First-principles data

compound	system	theory	remark	result
amorphous Ga-Zn oxide (Ga:Zn = 1:1)	O atom (bonded to 4 Zn at 1.90 to 2.18 Å), defect-free, quenched sample 8	r2SCAN meta-GGA	such values missed their lab check; a learned potential made the glass	electric quadrupole coupling constant C_Q of the O-17 nucleus 3.07 MHz; η$_{Q}$ 0.58
amorphous In-Ga-Zn oxide (In:Ga:Zn = 4:1:1)	O atom (bonded to 4 In; to 2 In and 1 Ga without the defect; 1.91 Å from the defect) at an O vacancy with one H 3.5 Å away (charge -1; as H on metal; the missing O was bonded to 2 In and 1 Ga; the metals nearest to the vacant site are In at 1.7 Å, In at 1.8 Å, In at 2.1 Å, In at 3.0 Å and In at 3.6 Å)	HSE06 on r2SCAN geometries	such values missed their lab check; a learned potential made the glass; it may ionize in a larger cell; metals trap two of the electrons, and in HSE06 such forms are almost never as stable as charge +1; the sign means little, as η is near 1	electric quadrupole coupling constant C_Q of the O-17 nucleus 3.33 MHz
a-In-Ga-O (cation ratio In:Ga = 2:1)	O atom (bonded to 2 In and 1 Ga; 3.76 Å from the defect) at interstitial H (charge -1; as H on metal; nearest metals Ga at 1.6 Å, In at 2.3 Å, In at 2.9 Å, In at 3.5 Å and In at 3.6 Å)	HSE06 on r2SCAN geometries	such values missed their lab check; a learned potential made the glass; usually not the lowest form at this charge; includes a lasting rearrangement of the glass	electric quadrupole coupling constant C_Q of the O-17 nucleus 5.93 MHz
amorphous In-Ga-Zn oxide (In:Ga:Zn = 1:4:1)	O atom (bonded to 1 In, 1 Ga and 1 Zn; 2.75 Å from the defect) at an O vacancy holding one H (charge -1; as H on metal; the missing O was bonded to 1 In, 1 Ga and 2 Zn; nearest metals Zn at 1.9 Å, Zn at 2.0 Å, Ga at 2.2 Å, In at 2.2 Å and Ga at 3.4 Å)	r2SCAN meta-GGA	such values missed their lab check; a learned potential made the glass; metals trap two of the electrons, and in HSE06 such forms are almost never as stable as charge +1; includes a lasting rearrangement of the glass	electric quadrupole coupling constant C_Q of the O-17 nucleus 4.43 MHz; η$_{Q}$ 0.42
a-InGaZnO (In:Ga:Zn = 1:2:1)	O atom (bonded to 1 Ga and 2 Zn; 3.14 Å from the defect) at interstitial H (charge -1; as H on metal; nearest metals Zn at 1.6 Å, Zn at 1.8 Å, Zn at 2.9 Å, In at 3.3 Å and Ga at 3.5 Å)	LAK on r2SCAN geometries	such values missed their lab check; a learned potential made the glass; usually not the lowest form at this charge; includes a lasting rearrangement of the glass	electric quadrupole coupling constant C_Q of the O-17 nucleus 3.99 MHz
a-InGaZnO (In:Ga:Zn = 2:3:1)	O atom (bonded to 2 Ga and 1 Zn; 2.72 Å from the defect) at interstitial H (charge -1; as H on metal; nearest metals Zn at 1.6 Å, Ga at 1.7 Å, Ga at 3.2 Å, Ga at 3.5 Å and Zn at 3.6 Å)	r2SCAN meta-GGA	such values missed their lab check; a learned potential made the glass; usually not the lowest form at this charge	electric quadrupole coupling constant C_Q of the O-17 nucleus 4.25 MHz; η$_{Q}$ 0.37
a-InGaZnO (In:Ga:Zn = 2:1:1)	O atom (bonded to 2 In, 1 Ga and 1 Zn; 2.78 Å from the defect) at an O vacancy with one H 3.7 Å away (charge -1; as H on metal; the missing O was bonded to 1 In, 1 Ga and 1 Zn; the metals nearest to the vacant site are In at 2.2 Å, In at 2.6 Å, Ga at 3.3 Å, Zn at 3.6 Å and Ga at 3.8 Å)	HSE06 on r2SCAN geometries	such values missed their lab check; a learned potential made the glass; it may ionize in a larger cell; metals trap two of the electrons, and in HSE06 such forms are almost never as stable as charge +1; includes a lasting rearrangement of the glass	electric quadrupole coupling constant C_Q of the O-17 nucleus 3.45 MHz
a-InGaZnO (In:Ga:Zn = 2:1:2)	O atom (bonded to 1 In and 3 Zn; 2.31 Å from the defect) at an O vacancy (charge 0; the missing O was bonded to 1 Ga and 3 Zn; nearest metals Zn at 1.2 Å, Ga at 1.9 Å, Zn at 2.3 Å, Zn at 2.6 Å and Zn at 3.6 Å)	HSE06 on r2SCAN geometries	such values missed their lab check; a learned potential made the glass	electric quadrupole coupling constant C_Q of the O-17 nucleus 2.46 MHz
amorphous In-Ga-Zn oxide (In:Ga:Zn = 3:1:1)	O atom (bonded to 3 In and 1 Ga; 3.11 Å from the defect) at an O vacancy (charge 0; the missing O was bonded to 1 In and 2 Ga; nearest metals In at 1.5 Å, Ga at 1.6 Å, Ga at 2.4 Å, Zn at 2.7 Å and In at 3.4 Å)	HSE06 on r2SCAN geometries	such values missed their lab check; a learned potential made the glass	electric quadrupole coupling constant C_Q of the O-17 nucleus 3.85 MHz
a-Ga-Zn-O (cation ratio Ga:Zn = 1:2)	O atom (bonded to 1 Ga and 3 Zn; 3.96 Å from the defect) at interstitial H (charge -1; as a hydroxyl; nearest metals Zn at 2.2 Å, Zn at 2.4 Å, Zn at 2.4 Å, Zn at 2.5 Å and Zn at 2.6 Å)	r2SCAN meta-GGA	such values missed their lab check; a learned potential made the glass; metals trap two of the electrons, and in HSE06 such forms are almost never as stable as charge +1; includes a lasting rearrangement of the glass	electric quadrupole coupling constant C_Q of the O-17 nucleus 2.27 MHz; η$_{Q}$ 0.73
a-In-Ga-O (cation ratio In:Ga = 3:1)	O atom (bonded to 3 In; to 4 In without the defect; 3.32 Å from the defect) at interstitial H (charge -1; as a hydroxyl; nearest metals In at 2.5 Å, In at 2.5 Å, In at 2.8 Å, In at 3.0 Å and In at 3.3 Å)	LAK on r2SCAN geometries	such values missed their lab check; a learned potential made the glass; it may ionize in a larger cell; metals trap two of the electrons, and in HSE06 such forms are almost never as stable as charge +1; includes a lasting rearrangement of the glass; the sign means little, as η is near 1	electric quadrupole coupling constant C_Q of the O-17 nucleus -2.58 MHz
a-InGaZnO (In:Ga:Zn = 2:1:3)	O atom (bonded to 2 In and 2 Zn; 4.00 Å from the defect) at interstitial H (charge +1; as a hydroxyl; nearest metals In at 2.5 Å, In at 2.7 Å, In at 2.8 Å, Zn at 2.9 Å and Zn at 3.1 Å)	r2SCAN meta-GGA	such values missed their lab check; a learned potential made the glass	electric quadrupole coupling constant C_Q of the O-17 nucleus 3.53 MHz; η$_{Q}$ 0.59
a-Ga-Zn-O (cation ratio Ga:Zn = 5:1)	O atom (bonded to 1 Ga and 2 Zn; 2.58 Å from the defect) at interstitial H (charge -1; as a hydroxyl; nearest metals Ga at 2.4 Å, Ga at 2.6 Å, Zn at 2.7 Å, Ga at 3.0 Å and Ga at 3.2 Å)	r2SCAN meta-GGA	such values missed their lab check; a learned potential made the glass; metals trap two of the electrons; includes a lasting rearrangement of the glass	electric quadrupole coupling constant C_Q of the O-17 nucleus 4.71 MHz; η$_{Q}$ 0.76
a-In-Ga-O (cation ratio In:Ga = 1:1)	O atom (bonded to 2 In and 1 Ga; 3.47 Å from the defect) at an O vacancy holding one H (charge -1; as H on metal; the missing O was bonded to 1 In and 2 Ga; nearest metals Ga at 1.7 Å, In at 2.0 Å, Ga at 3.0 Å, Ga at 3.5 Å and Ga at 3.5 Å)	LAK on r2SCAN geometries	such values missed their lab check; a learned potential made the glass; it may ionize in a larger cell; metals trap two of the electrons, and in HSE06 such forms are almost never as stable as charge +1; includes a lasting rearrangement of the glass	electric quadrupole coupling constant C_Q of the O-17 nucleus 5.94 MHz
a-In-Zn-O (cation ratio In:Zn = 1:3)	O atom (bonded to 1 In and 3 Zn at 1.90 to 2.17 Å), melt-quench model no. 5, without defects	r2SCAN meta-GGA	such values missed their lab check; a learned potential made the glass	electric quadrupole coupling constant C_Q of the O-17 nucleus 1.06 MHz; η$_{Q}$ 0.24
amorphous In-Ga oxide (In:Ga = 1:2)	O atom (bonded to 1 In and 2 Ga; 3.27 Å from the defect) at interstitial H (charge -1; as a hydroxyl; nearest metals Ga at 2.3 Å, Ga at 2.4 Å, Ga at 2.6 Å, Ga at 3.0 Å and In at 3.3 Å)	r2SCAN meta-GGA	such values missed their lab check; a learned potential made the glass; metals trap two of the electrons, and in HSE06 such forms are almost never as stable as charge +1	electric quadrupole coupling constant C_Q of the O-17 nucleus 4.12 MHz; η$_{Q}$ 0.34
a-In-Zn-O (cation ratio In:Zn = 1:2)	O atom (bonded to 2 In and 2 Zn at 1.95 to 2.51 Å), melt-quench model no. 6, without defects	r2SCAN meta-GGA	such values missed their lab check; a learned potential made the glass; the sign means little, as η is near 1	electric quadrupole coupling constant C_Q of the O-17 nucleus 2.88 MHz; η$_{Q}$ 0.92
a-In-Zn-O (cation ratio In:Zn = 2:1)	O atom (bonded to 3 In and 1 Zn; 3.06 Å from the defect) at an O vacancy (charge +2; the missing O was bonded to 4 In and 1 Zn; nearest metals In at 2.3 Å, In at 2.3 Å, Zn at 2.4 Å, In at 2.4 Å and In at 2.5 Å)	HSE06 on r2SCAN geometries	such values missed their lab check; a learned potential made the glass	electric quadrupole coupling constant C_Q of the O-17 nucleus -3.53 MHz
amorphous In-Ga-Zn oxide (In:Ga:Zn = 3:2:1)	O atom (bonded to 1 In and 2 Ga at 1.83 to 2.10 Å), defect-free, quenched sample 4	r2SCAN meta-GGA	such values missed their lab check; a learned potential made the glass	electric quadrupole coupling constant C_Q of the O-17 nucleus 4.81 MHz; η$_{Q}$ 0.13
amorphous InGaZnO4 (cooled at 3 K/ps)	O atom (bonded to 1 In, 1 Ga and 1 Zn; 2.64 Å from the defect) at interstitial H (charge -1; as a hydroxyl; nearest metals Ga at 2.4 Å, Ga at 2.4 Å, Zn at 2.6 Å, Ga at 3.2 Å and Ga at 3.3 Å)	r2SCAN meta-GGA	such values missed their lab check; a learned potential made the glass; it may ionize in a larger cell; metals trap two of the electrons, and in HSE06 such forms are almost never as stable as charge +1	electric quadrupole coupling constant C_Q of the O-17 nucleus 5.30 MHz; η$_{Q}$ 0.21
amorphous In-Zn oxide (In:Zn = 5:1)	O atom (bonded to 2 In and 2 Zn at 2.02 to 2.16 Å), defect-free, quenched sample 7	HSE06 on r2SCAN geometries	such values missed their lab check; a learned potential made the glass	electric quadrupole coupling constant C_Q of the O-17 nucleus 4.53 MHz
a-InGaZnO (In:Ga:Zn = 10:1:1)	O atom (bonded to 3 In; 2.37 Å from the defect) at an O vacancy (charge +2; the missing O was bonded to 4 In; nearest metals In at 2.0 Å, In at 2.2 Å, In at 2.3 Å, In at 2.3 Å and Ga at 3.4 Å)	r2SCAN meta-GGA	such values missed their lab check; a learned potential made the glass	electric quadrupole coupling constant C_Q of the O-17 nucleus 2.64 MHz; η$_{Q}$ 0.82
Ga$_{2}$O$_{3}$ (amorphous)	O atom (bonded to 3 Ga; 3.02 Å from the defect) at an O vacancy holding one H (charge +1; as H on metal; the missing O was bonded to 3 Ga; nearest metals Ga at 1.9 Å, Ga at 2.0 Å, Ga at 2.4 Å, Ga at 2.8 Å and Ga at 3.6 Å)	r2SCAN meta-GGA	such values missed their lab check; a learned potential made the glass	electric quadrupole coupling constant C_Q of the O-17 nucleus 4.86 MHz; η$_{Q}$ 0.16
a-Ga-Zn-O (cation ratio Ga:Zn = 2:1)	O atom (bonded to 2 Ga and 1 Zn; 3.90 Å from the defect) at an O vacancy (charge 0; the missing O was bonded to 2 Ga and 1 Zn; nearest metals Ga at 1.5 Å, Ga at 1.6 Å, Zn at 2.4 Å, Zn at 3.1 Å and Ga at 3.2 Å)	HSE06 on r2SCAN geometries	such values missed their lab check; a learned potential made the glass	electric quadrupole coupling constant C_Q of the O-17 nucleus 5.87 MHz
a-InGaZnO (In:Ga:Zn = 1:1:4)	O atom (bonded to 1 In, 1 Ga and 1 Zn; to 1 In, 2 Ga and 1 Zn without the defect; 2.79 Å from the defect) at interstitial H (charge -1; as a hydroxyl; nearest metals Ga at 2.4 Å, Ga at 2.6 Å, Ga at 2.6 Å, Zn at 2.7 Å and Zn at 2.8 Å)	HSE06 on r2SCAN geometries	such values missed their lab check; a learned potential made the glass; it may ionize in a larger cell; metals trap two of the electrons, and in HSE06 such forms are almost never as stable as charge +1; includes a lasting rearrangement of the glass; the sign means little, as η is near 1	electric quadrupole coupling constant C_Q of the O-17 nucleus 4.15 MHz
a-In-Zn-O (cation ratio In:Zn = 1:1)	O atom (bonded to 2 In and 2 Zn; 3.90 Å from the defect) at interstitial H (charge -1; as a hydroxyl; nearest metals In at 2.6 Å, Zn at 2.6 Å, In at 2.6 Å, In at 2.9 Å and Zn at 2.9 Å)	LAK on r2SCAN geometries	such values missed their lab check; a learned potential made the glass; metals trap two of the electrons, and in HSE06 such forms are almost never as stable as charge +1; includes a lasting rearrangement of the glass; the sign means little, as η is near 1	electric quadrupole coupling constant C_Q of the O-17 nucleus -3.07 MHz
a-InGaZnO (In:Ga:Zn = 1:1:2)	O atom (bonded to 2 In and 1 Ga at 1.86 to 2.11 Å), melt-quench model no. 7, without defects	HSE06 on r2SCAN geometries	such values missed their lab check; a learned potential made the glass	electric quadrupole coupling constant C_Q of the O-17 nucleus 4.77 MHz
a-Ga-Zn-O (cation ratio Ga:Zn = 1:5)	O atom (bonded to 4 Zn at 1.92 to 2.02 Å), melt-quench model no. 7, without defects	r2SCAN meta-GGA	such values missed their lab check; a learned potential made the glass	electric quadrupole coupling constant C_Q of the O-17 nucleus -1.27 MHz; η$_{Q}$ 0.48
a-In-Ga-O (cation ratio In:Ga = 1:5)	O atom (bonded to 1 In and 2 Ga; 3.27 Å from the defect) at an O vacancy with one H 3.2 Å away (charge -1; as H on metal; the missing O was bonded to 3 Ga; the metals nearest to the vacant site are Ga at 1.6 Å, In at 1.8 Å, Ga at 2.1 Å, Ga at 3.1 Å and Ga at 3.4 Å)	r2SCAN meta-GGA	such values missed their lab check; a learned potential made the glass; metals trap two of the electrons, and in HSE06 such forms are almost never as stable as charge +1	electric quadrupole coupling constant C_Q of the O-17 nucleus 4.92 MHz; η$_{Q}$ 0.70
a-InGaZnO (In:Ga:Zn = 1:3:6)	O atom (bonded to 1 Ga and 3 Zn at 1.83 to 2.22 Å), melt-quench model no. 8, without defects	r2SCAN meta-GGA	such values missed their lab check; a learned potential made the glass	electric quadrupole coupling constant C_Q of the O-17 nucleus 3.32 MHz; η$_{Q}$ 0.42
a-In-Zn-O (cation ratio In:Zn = 1:5)	O atom (bonded to 1 In and 3 Zn at 1.93 to 2.29 Å) (the higher in coupling of 2 such), melt-quench model no. 3, without defects	HSE06 on r2SCAN geometries	such values missed their lab check; a learned potential made the glass	electric quadrupole coupling constant C_Q of the O-17 nucleus 2.16 MHz
amorphous In-Ga-Zn oxide (In:Ga:Zn = 3:1:2)	O atom (bonded to 4 In; 2.78 Å from the defect) at an O vacancy holding two H (charge +2; as one H on metal and a hydroxyl; the missing O was bonded to 4 In; nearest metals In at 2.1 Å, In at 2.3 Å, In at 2.3 Å, In at 2.6 Å and Ga at 3.5 Å)	HSE06 on r2SCAN geometries	such values missed their lab check; a learned potential made the glass	electric quadrupole coupling constant C_Q of the O-17 nucleus 1.30 MHz